DFT results

compound	symmetry	case	theory	E − E(R-3 order, 73% unlike pairs) [meV per atom]
Lu2ScAlO6	R-3	R-3 chemical order, 36% hetero-pairs	GGA-PBEsol	53.22